At the DFT-r2SCAN level, NaCu$_{3}$ZrTeSeS$_{2}$ (Cm) shows an effective mass of electrons of 0.48 m0.

At the DFT-r2SCAN level, CsPbAs (R3m) (remark: doubtful: two programs disagree under PBEsol) shows an effective mass of electrons of 0.63 m0.